Computed values

- free pair of neutral scandium and rhodium atoms, spin-polarized (unrestricted), lowest state found: scalar-relativistic Hartree-Fock (remark: unlike r2SCAN's) number of unpaired electrons (nα − nβ) at r = 0.35 Å 2, number of unpaired electrons (nα − nβ) at r = 0.45 Å 2, number of unpaired electrons (nα − nβ) at r = 0.5 Å 2